Crystal	Case	Theory	Remark	Result
amorphous HfO2 with 6.7 OH per nm²	reaction Mo(CO)6 → Mo(CO)5* + CO, 1.19 nm² cell	HSE06-D3(BJ)//r2SCAN+rVV10	not checked against measurements; one patch of a glass that a learned potential made	ΔE_rxn (separated reactants → adsorbed products) -0.40 eV; reaction energy including product desorption, relative to the separated reactants -0.12 eV; byproduct desorption energy, E_des 0.28 eV
ligand exchange [Mn(H2O)6]²⁺ + C2H4NO2⁻ ⇄ [Mn(C2H4NO2)(H2O)4]⁺ + 2 H2O in aqueous medium	ligand, in any protonation state: glycinate	ωB97M-V/SMD//B3LYP-D4 with 12 explicit outer waters	this method missed its lab check; the method's mean absolute error on like measurements is 1.8 log units	log K for binding at 25 °C 5.1; standard free energy of reaction (ΔG°_r, 25 °C) -28.9 kJ/mol
Si0.5Ge0.5(100)-(2×1) slab with one Cl adsorbed on each atom of the surface dimers	reaction Cl* + SiHCl3 → H* + SiCl4, supercell area 1.22 nm², p_gas = 10 Pa	transition-state theory on optB88-vdW//r2SCAN+rVV10	r2SCAN+rVV10 missed its lab check on sticking probabilities; one random arrangement of the alloy	Arrhenius activation energy of the reaction from the adsorbed state at 250 °C 1.63 eV; lg(k/s⁻¹) for the reaction starting from the adsorbed state, 250 °C -4.1; log10 of the rate constant of the reverse reaction in s⁻¹ at 250 °C -5.5; log10 of the probability of reaction per gas-surface collision at 250 °C -17.6
formation of [Cu(C3H4N2)(H2O)5]²⁺ from [Cu(H2O)6]²⁺ and C3H4N2 in aqueous solution with release of H2O	ligand, in any protonation state: pyrazole	r2SCAN-D4/SMD//B3LYP-D4 with no outer waters	the same calculation in ωB97M-V/SMD missed its lab check; the method's mean absolute error on like measurements is 8.8 log units	log K for binding at 25 °C 4.7
the aqueous cleavage of the B-O bond of B(OH)2-OB(OH)2 (a cluster model of B2O3) by water (helped by H3PO4)	3 further explicit waters, etchant at 1 mol/L, associative path	LC-ωPBE-D3(BJ)/SMD//B3LYP-D4	this method missed its lab check; the change with temperature is unreliable	log10 of the per-bond transition state theory rate in s⁻¹ at 80 °C in 1 M etchant 4.5; log10 of the per-bond transition state theory rate in s⁻¹ at 160 °C in 1 M etchant 4.3
bare copper(111)	reaction SiPh(OMe)3 → C9H13O3Si* + H* (by C-H scission; SiPh(OMe)3 = trimethoxy(phenyl)silane), 1.48 nm² of surface per supercell	r2SCAN+rVV10	not checked against measurements	ΔE_rxn (separated reactants → adsorbed products) -0.81 eV
O_i defect in amorphous In-Ga oxide, cation ratio In:Ga = 2:1	site where it relaxes to a peroxide ion in the 0 charge state, with one O coordinated to In at 2.15 and 2.15 Å and the other to Ga at 1.93 Å and In at 2.30 Å	HSE06	a learned potential made the glass; not checked against measurements, and a related check on crystals missed; one site in one model	(0/2-) transition level above the valence band 2.02 eV
bare α-Al2O3(0001)	surface Al atom (bonded to 3 O, and to C of the adsorbate; 0.4 Å above the adsorbate-free surface's top heavy atom) beside intact adsorbed GaMe3, coverage 0.73 per nm²	HSE06 ΔSCF on r2SCAN+rVV10 geometries	its lab check passed, but had no case like this; at best metastable, as a reacted form is lower	Al 2p3/2 core-level shift with respect to the substrate line 0.02 eV